{"formula": "CrCdF6", "sg": "R-3, no. 148", "case": "Ag substituting for Cd, substituted fraction x = 1/4", "xc": "r2SCAN+rVV10", "total magnetization of the cell [μB]": 7, "highest spin magnetic moment among all atomic sites [μB]": 1.720}